Computed values

wolframite-type gallium orthotantalate, Ga_Ta–Ta_Ga double antisite, charge: 0 by DFT-r2SCAN → swap energy ΔE_swap for two nearby atoms 1.00 eV